Simulation summary

## the reaction CH3CH2CH2* → CH3CH2CH* + H* on Ru(10-11)
harmonic transition-state theory on rev-vdW-DF2 results
remark: this method missed its lab check on barriers
log10(k1/s⁻¹), forward step, T = 200 °C: 9.7
log10(k1/s⁻¹), forward step, T = 300 °C: 10.3
log10(k1/s⁻¹), forward step, T = 400 °C: 10.8
log10 of the reverse rate coefficient in s⁻¹ per surface site at 300 °C, for unit coverages of the reacting species: 5.0